Simulation summary

We ran r2SCAN on BeB2 (F-43m) and found that its density is 2.55 g/cm³ and its cohesive energy is 5.40 eV/atom. As measured, BeB2 (hexagonal, P6/mmm) has a density of 2.42 g/cm³ (theoretical density). We ran r2SCAN on SrHfSnS5 (Imma) and found that its density is 4.94 g/cm³, its energy above competing phases is 195 meV/atom and its cohesive energy is 4.57 eV/atom. We ran r²SCAN+rVV10 on trigonal ScAl₄Bi₄ (No. 164) and found that its density is 6.15 g/cm³, its energy above competing phases is 296 meV/atom, its cohesive energy is 3.18 eV/atom and its states at Fermi level is 0.33 per eV per atom. When cubic NbMn (No. 221) is calculated with r2SCAN, the density is 8.64 g/cm³, the cohesive energy is 4.81 eV/atom and the states at Fermi level is 0.30 per eV per atom. When orthorhombic Th₂Fe₂In (No. 65) is calculated with r2SCAN, the density is 9.87 g/cm³, the energy above competing phases is 57 meV/atom, the cohesive energy is 4.84 eV/atom and the states at Fermi level is 0.83 per eV per atom. When triclinic Pt₂WO₅ (No. 1) is calculated with r2SCAN, the density is 10.08 g/cm³, the energy above competing phases is 111 meV/atom, the cohesive energy is 5.49 eV/atom and the states at Fermi level is 0.26 per eV per atom. We ran r2SCAN on MnRhO4 (I41md) and found that its density is 6.28 g/cm³ and its cohesive energy is 4.80 eV/atom. We ran r²SCAN+rVV10 on trigonal NiTiB₆N₆F₆ (No. 149) and found that its density is 3.04 g/cm³, its energy above competing phases is 40 meV/atom and its cohesive energy is 6.16 eV/atom. When monoclinic SbI₂Cl (No. 4) is calculated with r²SCAN+rVV10, the density is 4.43 g/cm³, the energy above competing phases is 54 meV/atom and the cohesive energy is 2.31 eV/atom. When LiScGeS4 (Pnma) is calculated with r²SCAN+rVV10, the density is 2.94 g/cm³, the energy above competing phases is 30 meV/atom and the cohesive energy is 4.47 eV/atom. We ran r²SCAN+rVV10 on orthorhombic RhVS₄ (No. 20) and found that its density is 4.37 g/cm³, its energy above competing phases is 83 meV/atom, its cohesive energy is 4.60 eV/atom and its states at Fermi level is 0.07 per eV per atom. When orthorhombic SnSe (No. 62) is calculated with r2SCAN, the density is 5.80 g/cm³, the energy above competing phases is -90 meV/atom and the cohesive energy is 3.34 eV/atom. Experiment gives it a density of 6.18 g/cm³ (orthorhombic) and a cohesive energy of 619 kJ/mol (heats of formation). When triclinic SrCuScF₆ (No. 2) is calculated with r2SCAN, the density is 4.24 g/cm³, the energy above competing phases is 84 meV/atom, the cohesive energy is 5.21 eV/atom and the states at Fermi level is 0.09 per eV per atom. When monoclinic Mo₆Co₅Si₇ (No. 12) is calculated with r2SCAN, the density is 8.13 g/cm³, the energy above competing phases is 22 meV/atom, the cohesive energy is 5.42 eV/atom and the states at Fermi level is 0.58 per eV per atom. When orthorhombic Fr₄RaSr₂CaBi₄ (No. 31) is calculated with r²SCAN+rVV10, the density is 6.42 g/cm³ and the energy above competing phases is 31 meV/atom. When monoclinic BaAl₂Ge (No. 12) (spin-restricted) is calculated with r2SCAN, the density is 4.27 g/cm³, the cohesive energy is 3.70 eV/atom and the states at Fermi level is 0.312 per eV per atom. We ran r2SCAN on monoclinic Mg₆As (No. 6) and found that its density is 2.34 g/cm³, its energy above competing phases is 53 meV/atom, its cohesive energy is 2.11 eV/atom and its states at Fermi level is 0.28 per eV per atom. When tetragonal WBi (No. 129) is calculated with r²SCAN+rVV10, the density is 13.68 g/cm³, the energy above competing phases is 308 meV/atom, the cohesive energy is 5.16 eV/atom and the states at Fermi level is 0.41 per eV per atom. When orthorhombic Ta₃Bi₅ (No. 51) is calculated with r²SCAN+rVV10, the density is 11.53 g/cm³, the energy above competing phases is 20 meV/atom, the cohesive energy is 4.70 eV/atom and the states at Fermi level is 0.50 per eV per atom. When rhombohedral MgVN₂ (No. 166) (spin-restricted) is calculated with r2SCAN, the density is 4.71 g/cm³, the cohesive energy is 5.14 eV/atom and the states at Fermi level is 0.644 per eV per atom. We ran r²SCAN+rVV10 on triclinic ZrO(C₂O₄) (No. 2) and found that its density is 3.26 g/cm³, its energy above competing phases is 133 meV/atom and its cohesive energy is 6.53 eV/atom. When triclinic Mg₃NbO₅ (No. 1) (spin-restricted) is calculated with r2SCAN, the density is 4.37 g/cm³ and the cohesive energy is 5.75 eV/atom. We ran r²SCAN+rVV10 on monoclinic Ga₂SiTe₅ (No. 12) and found that its density is 5.14 g/cm³, its energy above competing phases is 32 meV/atom and its cohesive energy is 3.17 eV/atom. When Bi2CuAlS5 (Immm) is calculated with r²SCAN+rVV10, the density is 5.37 g/cm³, the energy above competing phases is 300 meV/atom, the cohesive energy is 3.53 eV/atom and the states at Fermi level is 0.17 per eV per atom.